compound & space group & functional & color coordinate L* & CIELAB a* & CIELAB b* & chroma (C*_ab) \\
\hline
In3IrMg3Ge2 & P-62m & r²SCAN & 80 & 1 & -1 & 1 \\
Ni2ZrHf & Amm2 & r²SCAN & 78 & -1 & 4 & 4 \\
Zn2AuSr2 & C2/m & r²SCAN & 83 & 3 & 5 & 6 \\
Cu5Pd & C2/m & r²SCAN & 84 & 1 & 7 & 7 \\
Pt2IrB2 & C2/m & r²SCAN & 76 & 1 & 3 & 3 \\
Ni3Mg2Ge & P63/mmc & r²SCAN & 78 & 4 & 6 & 7 \\
Y3Pt2Al9 & Immm & r²SCAN & 79 & 0.00 & 2 & 2 \\
In2Ag9Ca3 & Immm & r²SCAN & 91 & -1 & 5 & 5 \\